Calculated properties

Crystal, Symmetry, System, Method, Remark, Result
Mg₄CuO₅, I4/mmm, "Sb incorporated on the Cu sublattice (SbCu), 1/5 substitution", r2SCAN+D3(BJ), doubtful: it includes the strain energy of another functional's geometry, ΔE_sub 0.1 eV
Sc₂Pd₂Sn, R3̄m, "(0001) slab, slab thickness = 14.7 Å", GGA-PBEsol, -, vacuum work function 3.0 eV
MoPt₂Ge₃, Pmc2₁, "neutral Ge vacancy defect (VGe) (next to 2 Ge, 2 Mo and 4 Pt), periodic cell with 24 atoms", r²SCAN, -, electronic density of states near the Fermi level (within about 0.4 eV) 0.349 states/eV per atom
TaCu₂Al, P4mm, "(110) slab, slab thickness = 9.9 Å", r²SCAN, -, vacuum work function 4.4 eV
V2Sn, I4/mmm, "(101) surface, 15.2 Å film", MS0, doubtful: it includes the strain energy of another functional's geometry, surface formation energy 2.1 J m-2
La₃RhAl₃Sn₂, P31m, -, SOGGA, -, electronic density of states near the Fermi level (within about 0.4 eV) 0.495 states/eV per atom
K3VO8, I-42m, -, HSE, doubtful, computed max. energy gap near EF 3.058 eV
La2Ru3Fe, R-3m, "neutral Ru vacancy, 24-atom cell", PBEsol+DMFT, -, largest paramagnetic-state d-shell local moment at long times 2.242 Bohr magnetons; maximum equal-time d-shell moment 2.604 Bohr magnetons